Formula & Symmetry & System & Theory & Remark & Result \\
\hline
Ge$_3$Si$_2$C & P3m1, no. 156 & Al on the Ge site (AlGe) (next to 3 Ge and 1 Si), 1 in 12 & PBEsol & - & substitution energy 0.34 eV \\
FeB-type titanium monosilicide & Pnma, no. 62 & neutral Si vacancy (VSi), 32-atom cell & PBEsol & - & mean outward shift of the defect site's first shell of neighbours -0.024 Å; largest shift of a host atom 0.130 Å \\
YInAl10N12 & P-1 & - & LAK & - & energy of formation -1.13 eV per atom \\
Y2ScInN4 & Cm & - & PBE & - & bulk modulus 160 GPa \\
Sn2S3Se & C2/m & sheet, 1 layer & LDA & doubtful: it includes the strain energy of another functional's geometry & energy of formation -0.43 eV per atom \\
In$_2$GaScO$_6$ & R3, no. 146 & - & PBEsol & - & energy of mixing from ScInO3 and GaInO3 in the R3c structure 3.065 meV/atom \\
CsCl & Cmmm & S substituting for Cl, under -3% of biaxial strain in the (110) plane, 25% S & PBE+D3(BJ) & - & net spin moment of the cell 1 μB; largest spin moment on one atom 0.534 μB \\
CaZn2Sb2 & - & (10-11) film, about 14 Å thick & PBE & - & calculated smallest direct gap 0.472 eV \\
Ru$_2$CrLi (110) surface & Fm$\bar{3}$m, no. 225 & 6.2 Å film & LDA & doubtful & density of states within about 0.2 eV of the Fermi level 1.137 states/eV per atom \\
zincblende aluminum nitride & - & - & PBEsol & - & highest zone-centre vibration of the computed cell 703.5 cm⁻¹ \\
Ni4CuAgTe8 & F-43m & - & PBEsol & - & density of states within about 0.4 eV of the Fermi level 0.626 states/eV per atom; energy of mixing from Ni2AgTe4 and Ni2CuTe4 in the Fd-3m structure 5.597 meV/atom \\
AlLaBaO$_4$ & I4mm, no. 107 & neutral O vacancy (VO) (site 1 of 3), 35-atom cell, from the pure elements & PBEsol & - & defect formation energy 6.32 eV \\
ordered InP$_{0.75}$As$_{0.25}$ & Amm2, no. 38 & neutral In on the P site (InP) (site 2 of 2), 32-atom cell & PBEsol & doubtful & net spin moment of the cell 0.461 μB; largest spin moment on one atom 0.056 μB \\
HgBa & R$\bar{3}$m, no. 166 & - & PBEsol & doubtful & density 8.213 g/cm³ \\
Ti3MoCo2 & Fmm2 & (110) surface, 8.6 Å film & LDA & - & work function 4.27 eV \\
CdSiN$_2$ (11$\bar{2}$0) surface & R3m, no. 160 & 9.5 Å film & LDA & doubtful: it includes the strain energy of another functional's geometry & surface energy 0.72 J/m² \\
ordered AlAs$_{0.75}$P$_{0.25}$ & P$\bar{4}$3m, no. 215 & - & PBEsol & - & mean electron mass 0.30 electron masses \\
ordered VCoSn$_{0.75}$Si$_{0.25}$ & P$\bar{4}$3m, no. 215 & - & PET-OMat-S (machine-learned potential) & - & energy of formation -0.20 eV per atom \\
Li2GaPTe & P4/mmm & (110) surface, 5.1 Å film & PBE & - & density of states within about 0.2 eV of the Fermi level 0.529 states/eV per atom \\
Nb2WCrN2 & P4mm & - & PBE & - & energy of formation -0.75 eV per atom \\
ordered ZnS$_{0.25}$Se$_{0.25}$Te$_{0.5}$ (11$\bar{2}$0) surface & P3m1, no. 156 & 4.1 Å film & PBEsol & - & ionization potential 5.82 eV \\
SnTiSrBaO$_6$ & Pmm2, no. 25 & neutral O vacancy (VO) (next to 1 Ti), 30-atom cell, from the pure elements & MACE-MPA-0 (machine-learned potential) & - & defect formation energy 4.56 eV \\
Sn$_2$MgBr$_6$ (10$\bar{1}$0) surface & P$\bar{3}$1m, no. 162 & 12.2 Å film & LDA & - & electron affinity 4.14 eV \\
ordered Sn$_{0.5}$Si$_{0.5}$C & P3m1, no. 156 & neutral Si vacancy (VSi) (site 1 of 3), 36-atom cell, from the pure elements & PBEsol+D3(BJ) & doubtful: it includes the strain energy of another functional's geometry & defect formation energy 6.64 eV \\